According to r²SCAN, a 2D slab of Cl4 K1 O1 Os1 (C2/m, No. 12) (number of layers: 2) (remark: doubtful) has a net spin moment of 0.07 μB/atom.
At the HSE06+D3(BJ) level, a sheet of Hf3VS2Se6 (Cm) (1 layer) shows a net spin moment of 0.08 μB/atom.
At the GGA-PBEsol level, Ni5 Si1 (Cmmm, No. 65) shows a net spin moment of 0.09 μB/atom.
At the WC level, Hf4 Ni9 Ti5 (P31m, No. 157) shows a net spin moment of 0.09 μB/atom.
At the GGA-PBEsol level, Al4 Co6 Ir4 Ni1 Pt1 (Fmmm, No. 69) shows a net spin moment of 0.59 μB/atom.
At the mBEEF level, the (110) surface of Au3 Mg2 Ti1 (P4/mmm, No. 123) (8.9 Å slab) shows a net spin moment of 0.23 μB/atom.
According to r2SCAN+rVV10, the (010) surface of Mg1 O3 V1 (Cmcm, No. 63) (20.3 Å slab) has a net spin moment of 0.20 μB/atom.
At the HSE06 level, the (101) surface of Co3 Fe5 Pd2 (P4/mmm, No. 123) (8.1 Å slab) shows a net spin moment of 2.19 μB/atom.
At the r²SCAN level, the (110) surface of Mo1 O4 Zr1 (I41/amd, No. 141) (7.0 Å slab) (remark: doubtful: two programs disagree under PBEsol) shows a net spin moment of 0.33 μB/atom.
According to HSE06, In2 Mn1 Se6 Zr2 (C2/m, No. 12) has a net spin moment of 0.45 μB/atom.
According to GGA-PBEsol, the (100) surface of Co3 Si1 (I4/mmm, No. 139) (3.5 Å slab) has a net spin moment of 1.07 μB/atom.
At the HSE06 level, Al1 Co1 Cu6 (R-3m, No. 166) shows a net spin moment of 0.25 μB/atom.